Simulation summary

When tin zinc sulfide (SnZnS₂) (P6̄m2, #187) is calculated with GLLB-SC, the electron band mass is 0.83 m0.

We ran rev-vdW-DF2 on orthorhombic tin(II) selenide (Pnma, #62) (applied [001]–[100] shear of +1.5%) and found that its electron band mass is 0.15 m0.

When tin zirconium titanium oxide (SnZrTi₂O₈) (P4̄m2, #115) is calculated with GGA-PBEsol, the electron band mass is 1.16 m0.

When SeO2 (P41212) is calculated with r2SCAN+D3(BJ), the electron band mass is 2.30 m0.